Calculations on Y_La in Rb2AcLaSe4 [P2/m] (substituted fraction x = 1/4) with PET-OMat-S (machine-learned potential) yield a substitution energy of 0.38 eV.

Calculations on a (001) film of ScPdIn2 (about 11 Å thick (on the ordered crystal's own axes), with Al for the outermost In) with BEEF-vdW yield an electronic DOS in a window of about ±0.2 eV centered on the Fermi energy of 0.649 states/eV per atom.

With DFT-r2SCAN, we obtain for Li5AgCu [Imm2] an a of 2.797 angstrom, a b-axis lattice constant of 3.972 angstrom, a c of 19.86 angstrom, a mass density of 3.101 g/cc, a mean nearest-neighbour distance of 2.679 angstrom and an average bond length from Ag to its 12 closest atoms of 2.814 angstrom.

With rVV10, we obtain for Hf_In in β-InSe (substituted fraction x = 1/16) a calculated HOMO-LUMO energy gap ΔE_HL of 0.000 eV.

Calculations on ordered LaTe0.75S0.25 [R-3m] with HSE03 yield an electronic DOS in a window of about ±0.4 eV centered on the Fermi energy of 0.501 states/eV per atom.

With MACE-MPA-0 (machine-learned potential), we obtain for EuAuZn2Ge [Fmm2] an isotropic shear modulus μ (Hill approximation) of 23.88 GPa, an aggregate Young's modulus Y (VRH) of 64.03 GPa, an elastic constant C11 of 90.05 GPa, an elastic constant C12 of 40.11 GPa, an elastic constant C13 of 62.63 GPa and an elastic constant C33 of 108.6 GPa.

Calculations on the scheelite-type RbO4I (100) surface (9.0-Å-thick slab) with DFT-PBEsol (remark: doubtful: two programs disagree under PBEsol) yield a calculated direct band gap of 1.844 eV.

Calculations on the (010) surface of Ba2In2Bi2P [C2/m] (4.3 Å film) with DFT-PBEsol yield a surface energy σ of 0.56 J/m2.